## Ga₂GeTe₂ in #164
r2SCAN+rVV10 results
calculated energy gap: 0.48 eV

## orthorhombic perovskite SrNbO₃
DFT-r2SCAN results
mass per unit volume: 5.80 g cm⁻³
formation energy ΔE_cp relative to the most competing phases: -1 meV per atom
E_coh: 6.45 eV atom⁻¹
DOS(E_F): 0.26 per eV per atom